## amorphous indium-gallium oxide (2:1 In:Ga), In atom (bonded to 5 O; 3.56 Å from the defect) at interstitial H (charge -1; as H on metal; nearest metals In at 1.8 Å, In at 2.3 Å, Ga at 2.5 Å, In at 3.2 Å and Ga at 3.5 Å)
r2SCAN results
remark: not checked against measurements; a learned potential made the glass; usually not the lowest form at this charge; without the cell's charged background, about 0.2 eV higher per unit of positive charge; with the core hole its sign may differ
initial-state In 1s binding energy relative to the average for indium in the defect-free film: -0.04 eV
initial-state In 1s core-level binding energy shift relative to the same atom in the defect-free structure: -0.08 eV

## amorphous indium-zinc oxide (1:2 In:Zn), In atom (bonded to 5 O; 3.99 Å from the defect) at an O vacancy with two H 4.1 and 4.2 Å away (charge 0; as two H on metals; the missing O was bonded to 4 In; the metals nearest to the vacant site are In at 2.3 Å, In at 2.6 Å, In at 2.6 Å, In at 2.8 Å and Zn at 3.0 Å)
r2SCAN results
remark: not checked against measurements; a learned potential made the glass; with the core hole its sign may differ
initial-state In 1s binding energy relative to the average for indium in the defect-free film: -0.04 eV
initial-state In 1s core-level binding energy shift relative to the same atom in the defect-free structure: -0.17 eV

## In2O3 in the amorphous phase, In atom (bonded to 5 O and 1 H; to 5 O without the defect; 1.98 Å from the defect) at interstitial H (charge -1; as H on metal; nearest metals In at 1.9 Å, In at 2.0 Å, In at 2.8 Å, In at 3.3 Å and In at 3.6 Å)
r2SCAN results
remark: not checked against measurements; a learned potential made the glass; usually not the lowest form at this charge; without the cell's charged background, about 0.2 eV higher per unit of positive charge; with the core hole its sign may differ
initial-state In 1s binding energy relative to the average for indium in the defect-free film: -0.36 eV
initial-state In 1s core-level binding energy shift relative to the same atom in the defect-free structure: -0.24 eV

## amorphous In-Ga-Zn oxide (In:Ga:Zn = 3:2:1), In atom (bonded to 5 O and 1 H; to 5 O without the defect; 2.24 Å from the defect) at an O vacancy holding one H (charge +1; as H on metal; the missing O was bonded to 2 In, 1 Ga and 1 Zn; nearest metals Ga at 1.8 Å, Zn at 2.1 Å, In at 2.2 Å, In at 2.5 Å and In at 3.4 Å)
r2SCAN results
remark: not checked against measurements; a learned potential made the glass; without the cell's charged background, about 0.2 eV higher per unit of positive charge; with the core hole its sign may differ
initial-state In 1s binding energy relative to the average for indium in the defect-free film: 0.31 eV
initial-state In 1s core-level binding energy shift relative to the same atom in the defect-free structure: 0.32 eV

## amorphous indium-zinc oxide (5:1 In:Zn), In atom (bonded to 5 O; 3.75 Å from the defect) at interstitial H (charge +1; as a hydroxyl; nearest metals In at 2.6 Å, In at 2.7 Å, In at 2.8 Å, In at 2.9 Å and In at 3.1 Å)
r2SCAN results
remark: not checked against measurements; a learned potential made the glass; without the cell's charged background, about 0.2 eV higher per unit of positive charge; with the core hole its sign may differ
initial-state In 1s binding energy relative to the average for indium in the defect-free film: -0.07 eV
initial-state In 1s core-level binding energy shift relative to the same atom in the defect-free structure: -0.01 eV